DFT results

[HSEsol] Cd3Hg2S3Se2 (C2), (100) surface, 9.4 Å film: EA = 4.48 eV